crystal  symmetry  functional  real relative permittivity (n² − k²) at 633 nm  ε_2 at 633 nm
Ba2CaPt4Bi3  P-4m2, #115  r2SCAN+rVV10  1.3  15
Zr5H8  I4/m, #87  r2SCAN  -0.39  16